Computed values

When Cd substituting for Al in Sc2LaAlO6 (R3) (1 in 4) is calculated with DFT (PBE), the total spin moment ms of the cell is 1 Bohr magnetons and the maximum spin magnetic moment on a single atom is 0.132 Bohr magnetons.
When a Sb-for-S substitution (Sb_S) (site 1 of 4) in WMo3S8 (Pmm2) (on 1 of 16 sublattice sites) is calculated with r²SCAN+D3(BJ) (remark: doubtful: the moment doesn't fit the electron count, so bands are partly filled on this k-mesh), the total spin moment ms of the cell is 0.875 Bohr magnetons and the maximum spin magnetic moment on a single atom is 0.159 Bohr magnetons.